* Ca3ZnAlAs4 (C2, No. 5): DFT (r2SCAN) magnetic moment 0.0 μB per atom
* CsPbI2Br perovskite (P4/mmm, No. 123): hybrid DFT (HSE06) calculated least direct gap 1.80 eV
* TaFeAs4 (Cm, No. 8): DFT (PBE) calculated band gap 0.0 eV
* Na5Ni3O8 (C2/m, No. 12): DFT (r2SCAN) (remark: the magnetic order is undecided) magnetic moment 0.1 μB per atom
* PbSn2BrF5 (P4mm, No. 99): hybrid DFT (HSE06) calculated least direct gap 3.43 eV
* Pd2HgSb2 (Pmmn), no spin: r2SCAN+rVV10 volume 21 Å³ per atom
* Sr2SiP4 (I-42d, No. 122): DFT (r2SCAN) density 3.24 g/cm³, energy above competing phases 2 meV/atom, cohesive energy 4.02 eV/atom
* K2Co4As2Cl (Cmmm), double counting: following, kelvin: 600: PBEsol+DMFT at 600 K magnetic ions' share of the states at the poorer edge of the gap by DMFT, taken as 0 if there is no gap or a wide band sets it 0.0 %